compound & space group & method & remark & result & measured \\
\hline
K3NaBe2F8 & P-3m1 & r2SCAN shifted to the HSE06 gap & - & refractive index at long wavelengths 1.37; electronic permittivity 1.88; refractive index at 589 nm 1.37; birefringence at long wavelengths 0.005; birefringence at 589 nm 0.005; Abbe number 130 & - \\
HfIr$_2$Al$_3$ intermetallic & Pmc2$_1$ & DFT-r2SCAN & - & mean interband ε2 from 800 to 2500 nm 23 & - \\
YCr$_2$O$_6$ (yttrium chromium oxide) & P$\bar{3}$1m & r2SCAN+U & - & formation energy -2.46 eV per atom & - \\
K$_2$RaU$_2$O$_7$ (potassium radium uranium oxide) & I4/mmm & r2SCAN+U & - & electron density of states mass 9.6 m_e; effective density of conduction states at 300 K 7.4e+20 per cm³; distance to the next conduction band of its spin 0.00 eV; hole density of states mass 38 m_e; effective density of valence states at 300 K 5.8e+21 per cm³; distance to the next valence band of its spin 0.00 eV & - \\
ZrNb$_2$B$_6$ (zirconium niobium boride) & P6/mmm & DFT-r2SCAN & - & wavelength (dip in reflectance) 420 nm; reflectance (dip in reflectance) 38 % & - \\
In$_4$AsS$_3$ & I4/mmm & DFT-r2SCAN & - & shear modulus 29.2 GPa; Young's modulus 76.8 GPa; Poisson ratio 0.31; density 5.86 g/cm³; hydrostatic bulk modulus 68.8 GPa; universal anisotropy index 0.05 & - \\
Y2MnF8 & C2/m & DFT-HSE06 & - & calculated least direct gap 7.17 eV & - \\
YRuSi2 & Pnma & DFT-r2SCAN & - & reflectance (450 nm) 41 %; reflectance (550 nm) 47 %; reflectance (633 nm) 51 %; reflectance (650 nm) 51 % & - \\
LaMgBi3 & Pbcm & r2SCAN+rVV10 & - & formation energy -0.59 eV per atom & - \\
HfCoSn intermetallic & P$\bar{6}$2m & DFT-r2SCAN & metallic, and in good metals electrons carry most of the heat & bulk over shear modulus 1.86; longitudinal sound speed 4.73 km/s; transverse sound speed 2.65 km/s; mean sound speed 2.95 km/s; Debye temperature 339 K; minimum lattice thermal conductivity 0.84 W/(m K) & - \\
CH8BeF4LiNO & No. 14 & r2SCAN+rVV10 & - & quadrupole coupling size (Be) 0.153 MHz; highest NQR line (Be) 0.083 MHz; field gradient Vzz (C) 3.96 ×10²¹ V/m²; field gradient's asymmetry (C) 0.02; field gradient Vzz (O) -13.2 ×10²¹ V/m²; field gradient's asymmetry (O) 0.81 & - \\
ScPO4 & P6422 & DFT-r2SCAN & - & energy above hull 156 meV/atom; cohesive energy 6.14 eV/atom; density 2.17 g/cm³ & ScPO4 (pretulite, I41/amd): density 3.71 g/cm³ (calculated from X-ray cell) \\
La$_4$MgMo$_2$O$_{12}$ (lanthanum magnesium molybdenum oxide) & P$\bar{1}$ & r2SCAN+U & - & hole mass (at 2° from [1−1−1]) 11 m_e & - \\
TiV$_5$Mn$_4$ intermetallic & P4/mmm & DFT-r2SCAN & - & field gradient Vzz (Ti) 1.98 ×10²¹ V/m²; field gradient's asymmetry (Ti) 0.00; quadrupole coupling size (Ti) 11.8 MHz; highest NQR line (Ti) 2.53 MHz & - \\
BeSb$_2$F$_{12}$ & P1 & r2SCAN+rVV10 & - & mean electron effective mass 0.90 electron masses & - \\
ordered Ta$_2$Se$_{0.5}$S$_{0.5}$ & P4mm & r2SCAN+rVV10 & - & unscreened plasma energy of free electrons 2.68 eV; least unscreened plasma energy over polarisations 2.03 eV; lowest plasmon 22.22 eV; plasmonic quality −ε1/ε2 at 633 nm 0.23; sunlight absorbed by an opaque piece 43 %; daylight through a 10 nm film 31 % & - \\
La$_2$AsO$_2$ & I4/mmm & DFT-r2SCAN & - & formation energy -2.91 eV per atom & - \\
Mg$_5$NiAg intermetallic & P4/mmm & DFT-r2SCAN & - & states at the Fermi level 0.42 per eV per atom & - \\
Sc$_3$Cu$_2$Al$_4$ intermetallic & C2/m & DFT-r2SCAN & metallic, and in good metals electrons carry most of the heat & bulk over shear modulus 1.46; longitudinal sound speed 6.68 km/s; transverse sound speed 4.00 km/s; mean sound speed 4.42 km/s; Debye temperature 508 K; minimum lattice thermal conductivity 1.2 W/(m K) & - \\
SrMg$_4$Pd intermetallic & Pmma & DFT-r2SCAN & - & absorption of a small sphere in water (400 to 700 nm) 27 μm²/μm³; absorption of a small sphere in water (700 to 1350 nm) 4.1 μm²/μm³ & - \\
HfFe$_4$P$_{12}$ (hafnium iron phosphide) & Im$\bar{3}$ & DFT-r2SCAN & - & interband onset 0.82 eV; sunlight absorbed by an opaque piece 52 %; daylight through a 10 nm film 25 %; mean interband ε2 from 800 to 2500 nm 12 & - \\
CsAgTcCl$_6$ (cesium silver technetium chloride) & P$\bar{3}$1c & r2SCAN+rVV10 & - & volume 32.4 Å³ per atom & - \\
Ca2AuSi & R3m & r2SCAN+rVV10 & - & shear modulus 15.5 GPa; Young's modulus 40.1 GPa; Poisson ratio 0.29; density 4.34 g/cm³; hydrostatic bulk modulus 26.7 GPa; universal anisotropy index 3.9 & - \\
La$_3$IrIn$_3$Sn$_2$ intermetallic & P$\bar{6}$2m & DFT-r2SCAN & - & mean interband ε2 from 800 to 2500 nm 19 & - \\